Formula	Symmetry	Case	Theory	Remark	γ_surf [J m⁻²]
InAl4PAs4	Cm	(010) surface, 4.0 Å film	rMS-RPBEl	doubtful: it includes the strain energy of another functional's geometry	0.5
Al1 Cl5 Y4	C2/m, #12	(010) face, 3.7 Å film	r2SCAN	-	0.6
Ag2 Au3	I4/mmm, #139	(110) face, 8.1 Å film	HSE06	doubtful: it includes the strain energy of another functional's geometry	0.9
K1 Li1 S1	P4/nmm, #129	(100) face, 17.1 Å film	r2SCAN+rVV10	doubtful: it includes the strain energy of another functional's geometry	0.6
Cu1 In3 Ir2 Mg3	P-62m, #189	(10-10) face, 13.2 Å film	HSE06	doubtful: it includes the strain energy of another functional's geometry	1.3
Ir1 O4 Ta1	C2/m, #12	(001) face, 12.7 Å film	PET-OMat-S+D3(BJ) (machine-learned potential)	-	1.4
ordered Cd0.4Hg0.4Zn0.2Te	I-4m2, #119	(100) face, 9.1 Å film	BEEF-vdW	doubtful: it includes the strain energy of another functional's geometry	0.2
LaBi2Sb2	Cmcm	(100) surface, 9.0 Å film	LDA	doubtful: it includes the strain energy of another functional's geometry	0.7
P4 S1 Y5	I4/m, #87	(110) face, 12.5 Å film	HISS	doubtful: it includes the strain energy of another functional's geometry	1.4
Na4 Se4 Sn1	P-421c, #114	(001) face, 3.6 Å film	TM	doubtful: it includes the strain energy of another functional's geometry	0.4
Ni4 P2 Sr1	P42/mnm, #136	(001) face, 3.5 Å film	r2SCAN+rVV10	-	1.4
Cr2 O8 Sr3	C2, #5	(100) face, 12.9 Å film	PBEsol	-	0.6
Ir1 Si1 Ta1	Pnma, #62	(001) face, 7.3 Å film	LDA	doubtful: it includes the strain energy of another functional's geometry	3.2
stannite copper cadmium germanium selenide	I-42m, #121	(100) face, 5.7 Å film	PBEsol	-	0.7
Ag1 Pd1 Si2 Sr1	I-4m2, #119	(100) face, 4.3 Å film	r2SCAN+rVV10	doubtful: it includes the strain energy of another functional's geometry	1.1
K2 Pb1 Se1 Te1	P21/m, #11	(010) face, 11.3 Å film	HSE06	-	0.2